Compound & System & Method & Remark & Result \\
\hline
aqueous oxidation of the Si-C bond of Si(OSiH$_3$)(OH)$_2$-CH$_3$ (a cluster model of a low-k organosilicate) by peracetic acid & stepwise oxidation mechanism, 3 additional explicit waters, etchant concentration 1 mol/L & ωB97M-V/SMD//B3LYP-D4 & this method missed its lab check; B3LYP-D4 and ωB97M-V disagree, so the saddle may be misplaced; probably too high, as this functional overestimates saddles with a long O-O bond & in vacuo electronic energy contribution to the free energy of activation at 25 °C 92.8 kJ/mol; continuum solvation term of the activation Gibbs energy ΔG‡ at 25 °C 4.7 kJ/mol; ZPE contribution to ΔG‡ at 25 °C 7.0 kJ/mol; thermal enthalpy term in the activation free energy at 25 °C -2.2 kJ/mol; entropic component of the activation free energy (−TΔS, 25 °C) 59.1 kJ/mol \\
wet-etch step in which aqueous OH⁻ breaks the Ga-O bond of the Ga$_2$O$_3$ cluster model GaCl$_2$(H$_2$O)-OGa(OH)$_2$(H$_2$O) & reactants plus 3 explicit H2O, etchant conc. 1 M, hydrolysis route & ωB97M-V/SMD//B3LYP-D4 & this method missed its lab check; the metal has fewer neighbors than in many solids, so may react far more easily than its film; the metal may hold too few waters; ωB97M-V's barriers on metals are below measured ones; forms with a further bridge, which can be much lower, were left out & in vacuo electronic energy contribution to the free energy of activation at 25 °C 48.9 kJ/mol; continuum solvation term of the activation Gibbs energy ΔG‡ at 25 °C -22.5 kJ/mol; ZPE contribution to ΔG‡ at 25 °C -1.0 kJ/mol; thermal enthalpy term in the activation free energy at 25 °C -2.4 kJ/mol; entropic component of the activation free energy (−TΔS, 25 °C) 4.7 kJ/mol \\
the aqueous cleavage of the Si-O bond of Si(CH3)2-O in the ring Si(CH3)2O(SiH2O)3 (a cluster model of a low-k organosilicate) by water (helped by H3PO4) & 3 further explicit waters, etchant at 1 mol/L, direct path with no adduct & ωB97M-V/SMD//B3LYP-D4 & this method missed its lab check & in vacuo electronic energy contribution to the free energy of activation at 25 °C 61.3 kJ/mol; continuum solvation term of the activation Gibbs energy ΔG‡ at 25 °C -15.4 kJ/mol; ZPE contribution to ΔG‡ at 25 °C 0.9 kJ/mol; thermal enthalpy term in the activation free energy at 25 °C 1.5 kJ/mol; entropic component of the activation free energy (−TΔS, 25 °C) 56.1 kJ/mol \\
reaction in water in which ClO⁻ oxidizes the Si-H bond of Si(GeH$_3$)$_3$-H (a molecular model of SiGe) & stepwise oxidation mechanism, 3 additional explicit waters, etchant concentration 1 mol/L & ωB97M-V/SMD//B3LYP-D4 & this method missed its lab check; only the oxidant's O transfer was searched, and its Cl transfer may be much faster & in vacuo electronic energy contribution to the free energy of activation at 25 °C -31.8 kJ/mol; continuum solvation term of the activation Gibbs energy ΔG‡ at 25 °C 73.1 kJ/mol; ZPE contribution to ΔG‡ at 25 °C 2.1 kJ/mol; thermal enthalpy term in the activation free energy at 25 °C 0.4 kJ/mol; entropic component of the activation free energy (−TΔS, 25 °C) 56.4 kJ/mol \\
aqueous cleavage of the Si-Si bond of Si(OH)3-SiH2BH3⁻ (a cluster model of boron-doped silicon) by water & extra explicit H2O: 3, medium: pure water, mechanism: associative & ωB97M-V/SMD//B3LYP-D4 & this method missed its lab check & in vacuo electronic energy contribution to the free energy of activation at 25 °C 113.8 kJ/mol; continuum solvation term of the activation Gibbs energy ΔG‡ at 25 °C -12.1 kJ/mol; ZPE contribution to ΔG‡ at 25 °C 8.6 kJ/mol; thermal enthalpy term in the activation free energy at 25 °C -5.9 kJ/mol; entropic component of the activation free energy (−TΔS, 25 °C) 55.2 kJ/mol \\
splitting of the silicon model compound SiH$_2$F-SiH$_3$ at the Si-Si bond by the F⁻ anion in water & 1 M etchant, 3 more waters treated explicitly, associative channel & ωB97M-V/SMD//B3LYP-D4 & this method missed its lab check; rough, as its top isn't a saddle & in vacuo electronic energy contribution to the free energy of activation at 25 °C 48.1 kJ/mol; continuum solvation term of the activation Gibbs energy ΔG‡ at 25 °C 20.5 kJ/mol; thermal enthalpy term in the activation free energy at 25 °C 0.2 kJ/mol; entropic component of the activation free energy (−TΔS, 25 °C) -2.2 kJ/mol \\
oxidative attack of aqueous H$_2$O$_2$, accompanied by the F⁻ ion, on the Ge–Si bond of the SiGe model cluster GeH(OH)$_2$-SiH$_3$ & 3 more explicit waters, c(etchant) = 1 mol/L, etchant preassembled, oxidation in multiple steps & ωB97M-V/SMD//B3LYP-D4 & this method missed its lab check; ωB97M-V's barriers for Ge and SiGe are far above those from measured etch rates & in vacuo electronic energy contribution to the free energy of activation at 25 °C 55.5 kJ/mol; continuum solvation term of the activation Gibbs energy ΔG‡ at 25 °C 31.4 kJ/mol; ZPE contribution to ΔG‡ at 25 °C -15.7 kJ/mol; thermal enthalpy term in the activation free energy at 25 °C -0.6 kJ/mol; entropic component of the activation free energy (−TΔS, 25 °C) -0.4 kJ/mol \\
reaction of the F⁻ anion with Al(OH)F(H$_2$O)–NHAl(OH)$_2$(H$_2$O) (model compound for AlN) that cleaves the Al–N linkage in water & 3 additional explicit H₂O, etchant at 1 mol L⁻¹, path starting with binding of the new group at the metal center & ωB97M-V/SMD//B3LYP-D4 & this method missed its lab check; the metal has fewer neighbors than in many solids, so may react far more easily than its film; the metal may hold too few waters; ωB97M-V's barriers on metals are below measured ones; forms with a further bridge, which can be much lower, were left out & in vacuo electronic energy contribution to the free energy of activation at 25 °C 35.6 kJ/mol; continuum solvation term of the activation Gibbs energy ΔG‡ at 25 °C 19.6 kJ/mol; ZPE contribution to ΔG‡ at 25 °C -8.1 kJ/mol; thermal enthalpy term in the activation free energy at 25 °C -0.5 kJ/mol; entropic component of the activation free energy (−TΔS, 25 °C) 0.3 kJ/mol \\
the aqueous cleavage of the Sn-O bond of Sn(CH3)(OH)2-OSn(OH)2CH3 (a cluster model of a tin-oxo resist) by HBr & 3 further explicit waters, etchant at 1 mol/L, its parts already together, a path on which the metal first binds the new group & ωB97M-V/SMD//B3LYP-D4 & this method missed its lab check; the metal has fewer neighbors than in many solids, so may react far more easily than its film; the metal may hold too few waters; ωB97M-V's barriers on metals are below measured ones; forms with a further bridge, which can be much lower, were left out & in vacuo electronic energy contribution to the free energy of activation at 25 °C 49.8 kJ/mol; continuum solvation term of the activation Gibbs energy ΔG‡ at 25 °C -28.9 kJ/mol; ZPE contribution to ΔG‡ at 25 °C -2.8 kJ/mol; thermal enthalpy term in the activation free energy at 25 °C -2.3 kJ/mol; entropic component of the activation free energy (−TΔS, 25 °C) 6.0 kJ/mol \\
the aqueous oxidation of the Si-C bond of Si(OH)F2-CH3 (a cluster model of a low-k organosilicate) by H2O2 with F⁻ & 3 further explicit waters, etchant at 1 mol/L, its parts already together, multistep oxidation & ωB97M-V/SMD//B3LYP-D4 & this method missed its lab check; probably too high, as this functional overestimates saddles with a long O-O bond & in vacuo electronic energy contribution to the free energy of activation at 25 °C 29.2 kJ/mol; continuum solvation term of the activation Gibbs energy ΔG‡ at 25 °C 49.0 kJ/mol; ZPE contribution to ΔG‡ at 25 °C -1.5 kJ/mol; thermal enthalpy term in the activation free energy at 25 °C -0.9 kJ/mol; entropic component of the activation free energy (−TΔS, 25 °C) 53.7 kJ/mol \\
In–N bond cleavage in InF$_2$(H$_2$O)-NHIn(OH)$_2$(H$_2$O) (a cluster model of InN) by H$_3$PO$_4$ in aqueous solution & 3 additional explicit H₂O, etchant at 1 mol L⁻¹, path starting with binding of the new group at the metal center & ωB97M-V/SMD//B3LYP-D4 & this method missed its lab check; the metal has fewer neighbors than in many solids, so may react far more easily than its film; the metal may hold too few waters; ωB97M-V's barriers on metals are below measured ones; forms with a further bridge, which can be much lower, were left out & in vacuo electronic energy contribution to the free energy of activation at 25 °C 33.9 kJ/mol; continuum solvation term of the activation Gibbs energy ΔG‡ at 25 °C 42.4 kJ/mol; ZPE contribution to ΔG‡ at 25 °C 3.2 kJ/mol; thermal enthalpy term in the activation free energy at 25 °C -5.9 kJ/mol; entropic component of the activation free energy (−TΔS, 25 °C) 12.3 kJ/mol \\
aqueous scission of the silicon–germanium bond in SiH$_3$-GeH$_3$ (a molecular model for SiGe) by HF in the presence of H$_3$O⁺ & reactants plus 3 explicit H2O, preformed etchant complex conc. 1 M, direct non-adduct route & ωB97M-V/SMD//B3LYP-D4 & this method missed its lab check; ωB97M-V's barriers for Ge and SiGe are far above those from measured etch rates & in vacuo electronic energy contribution to the free energy of activation at 25 °C 187.1 kJ/mol; continuum solvation term of the activation Gibbs energy ΔG‡ at 25 °C -123.6 kJ/mol; ZPE contribution to ΔG‡ at 25 °C 9.5 kJ/mol; thermal enthalpy term in the activation free energy at 25 °C 1.5 kJ/mol; entropic component of the activation free energy (−TΔS, 25 °C) 44.0 kJ/mol \\